DFT results

Calculations on SrCaGa₄O₈ (Imm2, no. 44) with Boltzmann equation in r2SCAN yield a fraction of the phonon thermal conductivity carried by interband tunneling at 300 K (r2SCAN BTE) of 33.14 %, a ratio of the largest to the smallest principal lattice thermal conductivity at 300 K calculated with r2SCAN of 1.09, a r2SCAN phonon thermal conductivity κph in the direction of poorest heat conduction at 300 K of 1.54 W/m·K, a mode-averaged phonon linewidth normalized by frequency at 300 K with the r2SCAN meta-GGA of 5.4 % and a BTE-calculated mean phonon thermal conductivity κph at 300 K using the r²SCAN functional of 1.62 W/m·K.

Calculations on Bi₁₀Se₃ (R-3m, no. 166) with Boltzmann equation in r2SCAN+rVV10 yield a fraction of the phonon thermal conductivity carried by interband tunneling at 300 K (r2SCAN BTE) of 12.14 % and an average phonon linewidth-to-frequency ratio at 300 K from the Boltzmann transport equation with r2SCAN of 2.81 %.